Calculated properties

hybrid DFT (HSE06) gives Mg2C3 (Pnnm) (+1% biaxial strain in the (001) plane) a longest distance from Mg to its first shell of neighbours of 2.496 Å and a strain normal to the (001) plane of -0.766 %.